Calculated properties

r²SCAN and r²SCAN+rVV10 gives NaSrP in P-62m (remark: signs depend on the cell's orientation) an electro-optic tensor element r11 of -2.80 pm/V.
DFT (r2SCAN) predicts that Hf1 La2 O5 in Pnma (at 600 K) has an a-axis lattice thermal conductivity of 2.1 W m⁻¹ K⁻¹, a phonon thermal conductivity along b of 4.4 W m⁻¹ K⁻¹ and a κL along c of 2.1 W m⁻¹ K⁻¹.
Experiment gives NaClO3 (P213) a refractive index of 1.515. DFT (r2SCAN) gives NaClO3 in P213 a max. EO coefficient rij of 0.24 pm/V, a largest product of the cubed refractive index and the Pockels coefficient of 0.86 pm/V, a largest n³r divided by the dielectric constant along the field of 0.17 pm/V and a refractive index n of 1.525.
DFT (r2SCAN) gives V3Sn in Pm-3n (at 600 K) a cubic force at classical thermal amplitudes (% of harmonic) of 20, a four-phonon scattering as a percentage of all scattering of heat-carrying phonons of 7 and a tunnelling contribution as a percentage of thermal conductivity of 4.
DFT (r2SCAN) gives V9S8 in P1 (at 300 K) a median mean free path of heat carriers of 63 nm, a thermal-conductivity-weighted median phonon group velocity of 3.3 km/s and a median lifetime of heat-carrying phonons of 17 ps.
r²SCAN and r²SCAN+rVV10 gives gamma-SeO2 (remark: signs depend on the cell's orientation) an electro-optic tensor element r51 of -9.70 pm/V, an electro-optic tensor element r33 of -8.51 pm/V, an electro-optic tensor element r13 of -3.20 pm/V, an electro-optic tensor element r42 of -2.41 pm/V and an electro-optic tensor element r23 of 0.37 pm/V.
HSE06+SOC predicts that holes in In1 S3 Si1 in P-31m has a maximum power factor per unit relaxation time (PF/τ) at 300 K of 15 ×10¹⁰ W/(m K² s), a maximum power factor per unit relaxation time (PF/τ) at 600 K of 31 ×10¹⁰ W/(m K² s) and a maximum power factor per unit relaxation time (PF/τ) at 900 K of 42 ×10¹⁰ W/(m K² s).
r²SCAN+U predicts that Al4 Ni1 O8 Zn1 in R3m has a vibrational Helmholtz energy A_vib at 50 K of 83 meV/atom, a vibrational Helmholtz energy A_vib at 100 K of 83 meV/atom, a vibrational Helmholtz energy A_vib at 200 K of 78 meV/atom, a vibrational Helmholtz energy A_vib at 298 K of 68 meV/atom, a vibrational Helmholtz energy A_vib at 600 K of 3 meV/atom and a vibrational Helmholtz energy A_vib at 1000 K of -136 meV/atom.
r²SCAN+SOC gives electrons in ZrW2O8 in P-3m1 a Seebeck coefficient S at T = 900 K and doping concentration 1e+18 cm⁻³ of -707 μV K⁻¹, a Seebeck coefficient S at T = 900 K and doping concentration 1e+19 cm⁻³ of -509 μV K⁻¹, a Seebeck coefficient S at T = 900 K and doping concentration 1e+20 cm⁻³ of -316 μV K⁻¹ and a Seebeck coefficient S at T = 900 K and doping concentration 1e+21 cm⁻³ of -145 μV K⁻¹.
r²SCAN+SOC predicts that electrons in aluminate sodalite Ca4Al6O12S has a Seebeck coefficient S at T = 900 K and doping concentration 1e+18 cm⁻³ of -532 μV K⁻¹, a Seebeck coefficient S at T = 900 K and doping concentration 1e+19 cm⁻³ of -336 μV K⁻¹ and a Seebeck coefficient S at T = 900 K and doping concentration 1e+20 cm⁻³ of -154 μV K⁻¹.
r²SCAN+SOC predicts that holes in y-Y2Si2O7 (remark: The holes are so heavy that they may hop rather than move in bands, which the calculation assumes) has a Seebeck coefficient S at T = 600 K and doping concentration 1e+18 cm⁻³ of 787 μV K⁻¹, a Seebeck coefficient S at T = 600 K and doping concentration 1e+19 cm⁻³ of 589 μV K⁻¹, a Seebeck coefficient S at T = 600 K and doping concentration 1e+20 cm⁻³ of 391 μV K⁻¹ and a Seebeck coefficient S at T = 600 K and doping concentration 1e+21 cm⁻³ of 193 μV K⁻¹.
DFT (r2SCAN) predicts that Al1 Ga1 Se1 Te3 Zn1 in P1 has a powder SHG coefficient of 47.2 pm/V, a max. d_SHG (all polarizations parallel) of 77.0 pm/V and a Miller's delta of 0.154 pm/V.
r²SCAN+U gives CaNiPtO4 in Imma (remark: has imaginary modes) a phonon ω_min (imaginary modes negative) of -44 1/cm, a largest phonon frequency in the Brillouin zone of 672 1/cm and an ωLO,max at Γ of 672 1/cm.
DFT-PBEsol gives B4 Rh1 Y1 in Pbam a ΔSC of 0.13 meV, a relative spread of the superconducting gap of 77 %, a superconducting London penetration depth of 77 nm, a superconducting coherence length of 450 nm, an electronic specific heat coefficient γ including electron-phonon enhancement of 4.5 mJ/(K² mol of formula units) and a sum of the spin-up and spin-down DOS at the Fermi energy of 0.22 per eV per atom.
DFT (r2SCAN) predicts that Be12 V1 in I4/mmm has a mean on-site interatomic force constant (IFC) for V of 197 N/m and a mean on-site interatomic force constant (IFC) for Be of 162 N/m.
r²SCAN+SOC predicts that holes in Ag1 In1 S4 Sn1 in Imma (remark: The undoped crystal's own electrons and holes change the coefficient by 10 μV/K or more up to 10¹⁹ per cm³ at 900 K, and the second set's often at heavier doping and lower temperature too. Those values hang on the gap, and on giving electrons and holes the same relaxation time. r2SCAN usually makes a gap too narrow. HSE06 gives these bands a gap of 1.45 eV) has a maximum power factor per unit relaxation time (PF/τ) at 300 K of 37 ×10¹⁰ W/(m K² s), a maximum power factor per unit relaxation time (PF/τ) at 600 K of 55 ×10¹⁰ W/(m K² s) and a maximum power factor per unit relaxation time (PF/τ) at 900 K of 68 ×10¹⁰ W/(m K² s).
r²SCAN+rVV10 predicts that BiOF in Pnma has an rms displacement u_rms of Bi along [100] at T = 298 K of 0.082 Å, a b-axis RMS displacement of Bi at 298 K of 0.085 Å, a 298 K rms displacement ⟨u_c²⟩^(1/2) of bismuth atoms of 0.082 Å, an rms displacement u_rms of O along [100] at T = 298 K of 0.090 Å, a b-axis RMS displacement of O at 298 K of 0.085 Å and a 298 K rms displacement ⟨u_c²⟩^(1/2) of oxygen atoms of 0.099 Å.
r²SCAN+SOC gives electrons in benitoite-type BaTiSi3O9 (remark: The electrons are so heavy that they may hop rather than move in bands, which the calculation assumes) a Seebeck coefficient S at T = 600 K and doping concentration 1e+18 cm⁻³ of -858 μV K⁻¹, a Seebeck coefficient S at T = 600 K and doping concentration 1e+19 cm⁻³ of -660 μV K⁻¹, a Seebeck coefficient S at T = 600 K and doping concentration 1e+20 cm⁻³ of -461 μV K⁻¹ and a Seebeck coefficient S at T = 600 K and doping concentration 1e+21 cm⁻³ of -261 μV K⁻¹.
DFT (r2SCAN) predicts that Cd1 O1 in P6_3mc (at 300 K) has a cubic force at classical thermal amplitudes (% of harmonic) of 25, a four-phonon scattering as a percentage of all scattering of heat-carrying phonons of 19 and a tunnelling contribution as a percentage of thermal conductivity of 2.
DFT (r2SCAN) gives Ag1 Ge1 In1 S4 in I-4 (remark: signs depend on the cell's orientation) a piezoelectric strain coefficient d14 of 9.4 pC/N, a piezoelectric strain coefficient d15 of -1.7 pC/N, a piezoelectric strain coefficient d31 of -3.3 pC/N and a piezoelectric strain coefficient d36 of 6.5 pC/N.
r²SCAN+rVV10 gives P2 S7 Zr1 in Fddd (at 600 K) a phonon frequency below which 50% of the heat is carried of 34 1/cm and a phonon frequency below which 90% of the heat is carried of 100 1/cm.
HSE06+SOC gives holes in ordered MgSe0.8S0.2 in Immm a maximum power factor per unit relaxation time (PF/τ) at 300 K of 6.5 ×10¹⁰ W/(m K² s), a maximum power factor per unit relaxation time (PF/τ) at 600 K of 21 ×10¹⁰ W/(m K² s) and a maximum power factor per unit relaxation time (PF/τ) at 900 K of 42 ×10¹⁰ W/(m K² s).
r²SCAN+U predicts that Ni1 O4 Sn1 Zn1 in Imma (at 600 K) has an a-axis lattice thermal conductivity of 9.7 W m⁻¹ K⁻¹, a phonon thermal conductivity along b of 13 W m⁻¹ K⁻¹ and a κL along c of 10 W m⁻¹ K⁻¹.
DFT (r2SCAN) predicts that ZnBeSe2 in Cm (remark: signs depend on the cell's orientation) has a piezoelectric constant e11 of -0.07 C m⁻², a piezoelectric constant e12 of 0.04 C m⁻², a piezoelectric constant e13 of 0.06 C m⁻², a piezoelectric constant e15 of -0.03 C m⁻², a piezoelectric constant e24 of 0.11 C m⁻² and a piezoelectric constant e26 of 0.07 C m⁻².
r²SCAN+SOC gives AgAuP3 in C2/m (remark: The undoped crystal's own electrons and holes change the coefficient by 10 μV/K or more up to 10¹⁸ per cm³ at 300 K, up to 10¹⁹ at 600 K and up to 10²⁰ at 900 K, and the second set's often at heavier doping and lower temperature too. Those values, of which some even have their sign reversed, hang on the gap, and on giving electrons and holes the same relaxation time. r2SCAN usually makes a gap too narrow. HSE06 gives these bands a gap of 0.56 eV) a S_undoped(300 K) of -129 μV K⁻¹, a S_undoped(600 K) of -90 μV K⁻¹ and a S_undoped(900 K) of -84 μV K⁻¹.
r²SCAN+U and HSE06 gives Ge1 O6 V2 in P-1 a frequency of the strongest IR mode of 351 1/cm, an integrated molar absorption coefficient of the strongest IR band of 2268 km/mol, an infrared intensity sum of 12525 km/mol and a frequency of the highest polar LO mode of 888 1/cm.
r²SCAN+SOC gives Ag2 F1 O3 P1 in C2/c (remark: The undoped crystal's own electrons and holes change the coefficient by 10 μV/K or more up to 10¹⁸ per cm³ at 900 K, and the second set's often at heavier doping and lower temperature too. Those values hang on the gap, and on giving electrons and holes the same relaxation time. r2SCAN usually makes a gap too narrow. HSE06 gives these bands a gap of 2.65 eV; The holes are so heavy that they may hop rather than move in bands, which the calculation assumes) a S_undoped(900 K) of -725 μV K⁻¹.
DFT (r2SCAN) predicts that Zn2SnSiAs4 in I-4 (at 600 K) has a cubic force at classical thermal amplitudes (% of harmonic) of 24, a four-phonon scattering as a percentage of all scattering of heat-carrying phonons of 16 and a tunnelling contribution as a percentage of thermal conductivity of 2.
DFT (r2SCAN) predicts that Ca1 Cu1 La1 Si3 in Fmmm has a ħω_p of 3.2 eV, a root-mean-square Fermi velocity of 0.45 ×10⁶ m/s, a sum of the spin-up and spin-down DOS at the Fermi energy of 0.40 per eV per atom, an electron–phonon coupling constant λ of 0.41, a transport electron-phonon coupling constant of 0.41 and a phonon energy at which the cumulative transport electron-phonon coupling reaches half its total of 19 meV.
DFT (r2SCAN) predicts that Ag1 Cu7 in Pmmm has an intrinsic resistivity at 300 K of 2.1 micro-ohm cm.
r²SCAN+U predicts that CsV(SO4)2 in P-3 has a mean on-site interatomic force constant (IFC) for Cs of 33 N/m, a mean on-site interatomic force constant (IFC) for V of 325 N/m, a mean on-site interatomic force constant (IFC) for S of 1203 N/m and a mean on-site interatomic force constant (IFC) for O of 363 N/m.
r²SCAN+rVV10 predicts that Ge1 Mn1 Se4 in P2/m (at 300 K) (remark: metallic, and in good metals electrons carry most of the heat; the lattice part leaves out scattering by electrons, so may be too high) has an a-axis lattice thermal conductivity of 13 W m⁻¹ K⁻¹, a phonon thermal conductivity along b of 14 W m⁻¹ K⁻¹ and a κL along c of 2.8 W m⁻¹ K⁻¹.